First-principles data

Ga-Zn-O in the amorphous phase (Ga:Zn at. ratio 5:1), Ga atom (bonded to 5 O; 3.60 Å from the defect) at an O vacancy (charge +2; the missing O was bonded to 3 Ga; nearest metals Ga at 2.2 Å, Ga at 2.3 Å, Ga at 2.4 Å, Ga at 2.9 Å and Ga at 3.3 Å); HSE06 on r2SCAN geometries (remark: such values missed their lab check; a learned potential made the glass); quadrupole coupling C_Q of ⁷¹Ga 10.9 MHz